MS2 gives Ru3TiP2 (space group Pmc21, orthorhombic) an average DOS within approximately ±0.4 eV of the Fermi level of 0.379 states/eV per atom. HSEsol gives a neutral missing In atom (v(In)) (site 5 of 5) in In12MgCa3 (space group P4/mmm, tetragonal) (32-atom supercell) an average DOS within approximately ±0.4 eV of the Fermi level of 0.451 states/eV per atom. rMGGAC predicts that Hf replacing Nb (Hf(Nb)) in VNbF6 (space group Fm-3m, cubic) (1-in-4 replacement) (remark: not the ground state) has an average DOS within approximately ±0.4 eV of the Fermi level of 0.236 states/eV per atom, a spin polarisation near the Fermi level of 8.73 %, a net spin magnetic moment per cell of 9 μB and a maximum site-projected spin moment of 2.668 μB. r²SCAN predicts that Au4Cu4Ru (space group I4/mmm, tetragonal) has an average DOS within approximately ±0.4 eV of the Fermi level of 0.587 states/eV per atom, a spin polarisation near the Fermi level of -44.81 % and a maximum site-projected spin moment of 1.331 μB. r²SCAN gives InAuSSe (space group Cm, monoclinic) (remark: doubtful: this method may have relaxed the cell to another structure than the given one) an average DOS within approximately ±0.4 eV of the Fermi level of 0.205 states/eV per atom. GGA-PBEsol predicts that Fe replacing Cr (Fe(Cr)) in Pd6MnCr (space group P4/mmm, tetragonal) (1-in-4 replacement) has an average DOS within approximately ±0.4 eV of the Fermi level of 1.106 states/eV per atom, a spin polarisation near the Fermi level of 31.41 %, a net spin magnetic moment per cell of 28.71 μB and a maximum site-projected spin moment of 3.907 μB. TPSS gives Zn8Ir4Ca (space group I4/mmm, tetragonal) an average DOS within approximately ±0.4 eV of the Fermi level of 0.383 states/eV per atom. HISS predicts that a neutral missing Zr atom (v(Zr)) in Zn3Zr2 (space group P4/mbm, tetragonal) (30-atom supercell) has an average DOS within approximately ±0.4 eV of the Fermi level of 0.448 states/eV per atom. r2SCAN+rVV10 gives NiTa (space group P4/nmm, tetragonal) an average DOS within approximately ±0.4 eV of the Fermi level of 0.499 states/eV per atom. r²SCAN gives Mg2TiRh4In (space group P4/mmm) an average DOS within approximately ±0.4 eV of the Fermi level of 0.265 states/eV per atom. GGA-PBEsol predicts that a neutral H interstitial defect (H(i)) in In2Sc6N (space group Fm-3m, cubic) (36-atom supercell) has an average DOS within approximately ±0.4 eV of the Fermi level of 0.884 states/eV per atom. v2-sregTM gives Se replacing S (Se(S)) in Sc3MgS (space group Pm-3m, cubic) (doped with 25% selenium) an average DOS within approximately ±0.4 eV of the Fermi level of 0.854 states/eV per atom. N12 predicts that Pt12WMg3 (space group P4/mmm, tetragonal) has an average DOS within approximately ±0.4 eV of the Fermi level of 0.711 states/eV per atom. GGA-PBEsol predicts that Sc2Ti2Ir3 (space group C2/m) has an average DOS within approximately ±0.4 eV of the Fermi level of 0.483 states/eV per atom. optB88-vdW gives Au4HfMg3 (space group P4/mmm, tetragonal) an average DOS within approximately ±0.4 eV of the Fermi level of 0.467 states/eV per atom. r2SCAN+SOC predicts that CuZr2As4 (space group P-4m2, tetragonal) has an average DOS within approximately ±0.4 eV of the Fermi level of 0.235 states/eV per atom. HSE06 predicts that Zn substituting for In (site 2 of 3) in PtIn5 (space group Fmmm) (1 in 20) has an average DOS within approximately ±0.4 eV of the Fermi level of 0.229 states/eV per atom. GGA-PBEsol gives a neutral La vacancy in LaAl2Si2 (space group I4/mmm) (45-atom cell) an average DOS within approximately ±0.4 eV of the Fermi level of 0.473 states/eV per atom. HSEsol gives a neutral missing Ca atom (v(Ca)) in Mg2CaBa3 (space group P4/mmm, tetragonal) (24-atom supercell) an average DOS within approximately ±0.4 eV of the Fermi level of 0.967 states/eV per atom. r2SCAN+SOC gives Pb replacing In (Pb(In)) in In2Ti6N (space group P4/mmm, tetragonal) (1-in-8 replacement) an average DOS within approximately ±0.4 eV of the Fermi level of 1.097 states/eV per atom. r²SCAN predicts that a neutral missing Mg atom (v(Mg)) in ZnPd2Mg (space group I4/mmm, tetragonal) (32-atom supercell) has an average DOS within approximately ±0.4 eV of the Fermi level of 0.238 states/eV per atom. r²SCAN gives a neutral Se vacancy (site 2 of 2) in Sc4GeTeSe2 (space group P2/m) (32-atom cell) an average DOS within approximately ±0.4 eV of the Fermi level of 0.451 states/eV per atom. GGA-PBEsol gives Rh8Cr (space group I4/mmm, tetragonal) an average DOS within approximately ±0.4 eV of the Fermi level of 1.071 states/eV per atom. LDA predicts that Cd substituting for Al (site 1 of 3) in PtCuAl6 (space group Pmmm) (1 in 24) has an average DOS within approximately ±0.4 eV of the Fermi level of 0.378 states/eV per atom. r²SCAN gives As replacing Pt (As(Pt)) (site 2 of 2) in D022 Pt3V (space group I4/mmm, tetragonal) (1-in-24 replacement) an average DOS within approximately ±0.4 eV of the Fermi level of 0.756 states/eV per atom, a spin polarisation near the Fermi level of 41.75 % and a maximum site-projected spin moment of 1.519 μB. GGA-PBEsol predicts that Co5Ag3 (space group Cmmm) has an average DOS within approximately ±0.4 eV of the Fermi level of 1.232 states/eV per atom, a spin polarisation near the Fermi level of -75.37 %, a maximum site-projected spin moment of 1.723 μB, a magnetocrystalline anisotropy energy E_MCA (positive favors an easy axis) of 0.017 meV/atom, a uniaxial magnetocrystalline anisotropy constant K_u (positive for easy axis) of 0.208 MJ/m³ and an orbital moment m_orb of the most strongly magnetic element of 0.110 μB. MS1 predicts that Zr3HfCN3 (space group P4mm, tetragonal) has an average DOS within approximately ±0.4 eV of the Fermi level of 0.284 states/eV per atom. HSE06+D3(BJ) gives a neutral missing S atom (v(S)) (site 5 of 7) in W2Ta2S7Te (space group P3m1, trigonal) (36-atom supercell) an average DOS within approximately ±0.4 eV of the Fermi level of 0.229 states/eV per atom. GGA-PBEsol gives Ir replacing Mo (Ir(Mo)) in D019 Co3Mo (space group P63/mmc, hexagonal) (1-in-6 replacement) an average DOS within approximately ±0.4 eV of the Fermi level of 1.076 states/eV per atom, a spin polarisation near the Fermi level of 3.35 %, a net spin magnetic moment per cell of 7.323 μB and a maximum site-projected spin moment of 0.513 μB. r²SCAN predicts that a neutral missing N atom (v(N)) (site 1 of 4) in AlGa2N2As (space group Pm, monoclinic) (24-atom supercell) has an average DOS within approximately ±0.4 eV of the Fermi level of 0.160 states/eV per atom. optB88-vdW gives Co2Lu3YMg3 (space group Pm, monoclinic) an average DOS within approximately ±0.4 eV of the Fermi level of 0.868 states/eV per atom. HSE06 gives NiCo8PdCu (space group Cm, monoclinic) (remark: doubtful: it relaxed to a cell whose proportions differ from the given one's by over 8%) an average DOS within approximately ±0.4 eV of the Fermi level of 0.279 states/eV per atom, a spin polarisation near the Fermi level of -23.25 %, a maximum site-projected spin moment of 2.322 μB and a ΔH_mix relative to Pd2Co8Ni (C2/m) and Cu2Co8Ni (C2/m) of -21.50 meV/atom.